First-principles data

Crystal & Space group & System & Functional & Remark & E$_{vac}$ − E$_{F}$ [eV] \\
\hline
Hf$_{5}$CN$_{4}$ & C2/m, no. 12 & (110)-oriented surface, film thickness 12.1 Å & DFT (PBEsol) & - & 3.57 \\
BaCu$_{2}$GaS$_{4}$ & I$\bar{4}$2m, no. 121 & (100)-oriented surface, film thickness 9.5 Å & r2SCAN+D3(BJ)-ATM+SOC & doubtful: the cell's symmetry or starting geometry may have kept it from a lower structure & 5.41 \\
La2Au4Ag3 & - & (001) film, about 7 Å thick (on the ordered crystal's own axes), with Cu for the outermost Au & DFT (PBEsol) & - & 3.50 \\
Ti$_{4}$Al & Imma, no. 74 & (100)-oriented surface, film thickness 8.8 Å & DFT (PBEsol) & - & 4.28 \\
Pt$_{2}$Cu & P6$_{3}$/mmc, no. 194 & (0001)-oriented surface, film thickness 19.7 Å & hybrid DFT (HSE06) & - & 5.72 \\
Hf$_{3}$Au$_{2}$CuAl$_{3}$ & P$\bar{6}$2m, no. 189 & (10$\bar{1}$0)-oriented surface, film thickness 11.6 Å & DFT (PBEsol) & - & 4.12 \\
Co$_{2}$ZnSi & - & (110)-cut slab, approximately 11 Å thick, indexed in the ordered unit cell, with Ir on the outermost Co sites & DFT (PBEsol) & - & 4.96 \\
Ca$_{8}$Rh & Fm$\bar{3}$m, no. 225 & (111)-oriented surface, film thickness 19.1 Å & HISS & - & 2.90 \\
Cr$_{4}$Al & I4/m, no. 87 & (110)-oriented surface, film thickness 13.6 Å & HSE03 & - & 3.96 \\
CoGe$_{2}$ (cobalt digermanide) & I4/mcm, no. 140 & (101)-oriented surface, film thickness 7.5 Å & hybrid DFT (HSE06) & - & 4.73 \\
YRhNiB$_{2}$C & I$\bar{4}$m2, no. 119 & (100)-oriented surface, film thickness 5.4 Å & hybrid DFT (HSE06) & - & 3.96 \\
BaCuSn & P4/nmm & (100) surface, 9.4 Å film & DFT (r2SCAN) & - & 2.77 \\